Computed values

We ran PBEsol on Zr₃Co₄Ge₄ (zirconium cobalt germanide) in Immm, #71 (under biaxial strain of -1.6% in the (001) plane) and found that its density of states N(E) averaged over approximately E_F ± 0.4 eV is 0.706 states/eV per atom, its strain energy is 8.481 meV/atom and its mean in-plane stress (negative in compression) is -6.104 GPa.
When InAlPAs in R3m, #160 (ε_biax = +1% in the (0001) plane, all other strains zero) is calculated with N12, the strain energy is 2.467 meV/atom and the mean in-plane stress (negative in compression) is 1.707 GPa.
When Zr₃S₂Se₄ in P3m1, #156 (fixed Ti₃S₂Se₄ cell) is calculated with rVV10, the density of states N(E) averaged over approximately E_F ± 0.2 eV is 0.180 states/eV per atom.
When Si₃Ge₇ in R3m, #160 (under biaxial strain of +2% in the (0001) plane) is calculated with PBEsol, the strain energy is 9.545 meV/atom and the mean in-plane stress (negative in compression) is 3.342 GPa.
We ran AM05 on A15 V₃Au (under biaxial strain of +1.6% in the (110) plane) and found that its calculated band gap E_g is 0.00 eV. Experimentally, unstrained V3Au (A15, Pm-3n) has a band gap of 0 eV (a metal, no gap).
When the Ag-Al compound Ag₄Al in C2/m, #12 is calculated with LDA, the density of states N(E) averaged over approximately E_F ± 0.2 eV is 0.271 states/eV per atom.
When PtRu3 in Pm-3m is calculated with AM05+SOC, the density of states N(E) averaged over approximately E_F ± 0.2 eV is 0.992 states/eV per atom and the average Fermi velocity is 5.968 10⁵ m/s.
When GeAs2STe3 in R3m is calculated with r2SCAN+rVV10, the calculated band gap E_g is 0.00 eV.
We ran PBEsol on the Mo-Pd compound MoPd₅ in Cmmm, #65 and found that its lowest ω_opt(Γ) (< 0 if imaginary) is 124.5 cm-1.
When NbMoSi₄ (niobium molybdenum silicide) in P4/mmm, #123 is calculated with r2SCAN+SOC, the cell volume per atom is 14.0 A^3/atom.
We ran WC on the V-Pt compound V₅Pt in Cmmm, #65 and found that its density of states N(E) averaged over approximately E_F ± 0.2 eV is 0.744 states/eV per atom.
We ran PBEsol on AlB₂ (aluminum boride) in P6/mmm, #191 (under uniaxial strain of -1.2% in the [112̄0] direction) and found that its lowest ω_opt(Γ) (< 0 if imaginary) is 299.2 cm-1.